- InP (indium monophosphide), C diffusing interstitially, path: the lowest for long-range travel, charge +2: DFT (PBEsol) migration energy barrier 1.02 eV